Computed values

| Crystal | Symmetry | System | Theory | Remark | Result | lab value |
|---|---|---|---|---|---|---|
| Ni2Co2Ru | C2/m | - | r2SCAN meta-GGA | - | formation energy 0.1 eV per atom | - |
| Cr2CeCSi2 | P4/mmm | neutral cerium vacancy, 24-atom simulation cell, with respect to the elemental phases | PET-OMat-S (machine-learned potential) | - | formation energy 4.2 eV | - |
| Au2PdMg8 | Immm | (001) face, 12.5-Å-thick slab | v2-sregTM | - | calculated band gap 0.0 eV | - |
| TlFrCl3 | - | thin (110)-oriented layer, approx. thickness 8 Å, I instead of the outermost Cl | HSEsol | - | electron affinity 4.8 eV | - |
| 3R β-CuCNS | R3m | Ge substituting for N, 1 in 13 | MACE-MPA-0 (machine-learned potential) | - | substitution energy 3.2 eV | - |
| B2 RuV | - | scandium on the vanadium site, 1 out of 16 | HSE06 hybrid DFT | doubtful: it includes the strain energy of another functional's geometry | substitution energy -1.2 eV | - |
| Sc4Ge2Sb | I-42d | aluminum on the germanium site, 1 out of 8 | DFT-LDA | - | density of states within about 0.4 eV of the Fermi level 0.757 states/eV per atom | - |
| GaInS2Se | Cm | (010) face, 3.8-Å-thick slab | r2SCAN+SOC | - | calculated band gap 2.6 eV | - |
| Mo5NbTi2 | I4/mmm | - | SCAN+rVV10 | - | density of states within about 0.4 eV of the Fermi level 0.996 states/eV per atom; energy of mixing from Ti3Mo5 and Nb3Mo5 in the Im-3m structure -5.189 meV/atom | - |
| GaSc2YN4 | Pm | magnesium on the scandium site (site 2 of 2), 1 out of 8 | AM05 | - | calculated widest gap near the Fermi level 1.534 eV; calculated gap between filled and empty levels 0.000 eV | - |
| H3InNF3 | Aem2 | - | HSE06 hybrid DFT | - | calculated band gap 6.3 eV | - |
| AlInZr6 | Pm-3 | neutral aluminum vacancy, 32-atom simulation cell, with respect to the elemental phases | rMS-RPBEl | doubtful: it includes the strain energy of another functional's geometry | formation energy 3.6 eV | - |
| Ca2In2Bi3 | C2/m | (100) surface, 8.1 Å film | r2SCAN+D3(BJ)+SOC | - | density of states within about 0.2 eV of the Fermi level 0.623 states/eV per atom | - |
| ZrHfSc6O12 | Pm | - | r2SCAN meta-GGA | - | bulk modulus 202 GPa | - |
| W2Mo3NbCN5 | Pm | - | r2SCAN meta-GGA | - | mean distance from W to its 6 nearest neighbours 2.171 Å; mean distance from Mo to its 6 nearest neighbours 2.199 Å | - |
| Zn4MgS4Te | R3m | - | PET-MAD-S 1.6 (machine-learned potential) | - | volume 22 Å³ per atom | - |
| AlNbO4 | I41md | Hg substituting for Al, 1 in 6 | PET-OMat-S (machine-learned potential) | - | substitution energy 8.6 eV | - |
| B2 ThSe | - | - | GGA-PBEsol | - | density of states within about 0.2 eV of the Fermi level 0.551 states/eV per atom; mean Fermi velocity 5.708 10⁵ m/s | - |
| Sn4AuNi2 | R-3m | - | BEEF-vdW | - | density of states within about 0.2 eV of the Fermi level 0.389 states/eV per atom | - |
| Fe2SrBa3O9 | P-3m1 | - | r2SCAN meta-GGA | not the ground state | lattice constant a 5.721 Å; lattice constant c 7.345 Å | - |
| In5N3P2 | Cm | Pb substituting for In (site 3 of 5), 1 in 15 | r2SCAN+SOC | - | density of states within about 0.4 eV of the Fermi level 0.102 states/eV per atom | - |
| VAgBaTe3 | P2_1/m | (001) face, 9.5-Å-thick slab | HSE06 hybrid DFT | - | ionization energy 5.2 eV | - |
| GaPt2Mg4Si | P-6m2 | neutral gallium-on-magnesium antisite defect (next to 3 Ga, 4 Mg and 4 Pt), 32-atom host supercell | r2SCAN meta-GGA | - | mean outward shift of the defect site's first shell of neighbours -0.025 Å; largest shift of a host atom 0.114 Å | - |
| AlNb2Zr | P4/mmm | tin on the aluminum site, 1 out of 8 | r2SCAN meta-GGA | - | density of states within about 0.4 eV of the Fermi level 0.875 states/eV per atom | - |
| chalcopyrite AlCuSe2 | - | antimony on the aluminum site, 1 out of 8 | r2SCAN meta-GGA | - | calculated widest gap near the Fermi level 1.172 eV; calculated gap between filled and empty levels 1.172 eV | undoped AlCuSe2 (chalcopyrite, I-42d): band gap = 2.67 eV (298 K) |
| TaSnO3 | C2 | (100) face, 7.7-Å-thick slab | r2SCAN meta-GGA | - | surface energy 0.8 J/m² | - |
| Cu2SiS2Se | Imm2 | (010) face, 22.0-Å-thick slab | PBEsol+D3(BJ) | - | electron affinity 4.2 eV | - |
| AlCsSe2 | Ama2 | - | HSE06 hybrid DFT | - | calculated smallest direct gap 3.675 eV | - |
| HfSc2SiO7 | Cm | neutral hafnium vacancy, 44-atom host supercell | r2SCAN meta-GGA | - | net spin moment of the cell 4 μB; largest spin moment on one atom 0.829 μB | - |
| NaAg2SbBr6 | R3 | neutral Ag vacancy (site 1 of 2), 30-atom cell, from the pure elements | r2SCAN+D3(BJ)-ATM | - | formation energy 1.1 eV | - |
| Ni2ZrSi2 | I4/mmm | - | DFT-LDA | doubtful: it includes the strain energy of another functional's geometry | formation energy -0.9 eV per atom | - |
| NiPt2Ti3Si3 | P3m1 | - | r2SCAN+rVV10 | - | calculated widest gap near the Fermi level 1.016 eV; calculated gap between filled and empty levels 1.016 eV | - |